formula  space group  system  method  result
HfGeO4  Cmmm  on the lattice of TiGeO4  PBEsol  average distance from each atom to its closest neighbor 1.875 Å; average of the 6 shortest interatomic distances from the Hf site 2.000 Å
HfTi2S5Se  P3m1  on the lattice of HfZr2S5Se  PBE+D3(BJ)  average distance from each atom to its closest neighbor 2.512 Å; average of the 6 shortest interatomic distances from the Ti site 2.506 Å